At the HSE06 hybrid DFT level, As on O's site in β-Ga2O3 [C2/m] (on the O site with 3 Ga neighbours at a mean 1.91 Å, net spin 1 μB at charge 0 and 0 μB at charge -1) (remark: one charge is never the lowest (negative U)) shows a mass-weighted atomic displacement between the relaxed 0 and -1 charge states of 3.38 amu^½ Å and a largest atomic displacement between the 0 and -1 charge states of 0.23 angstrom.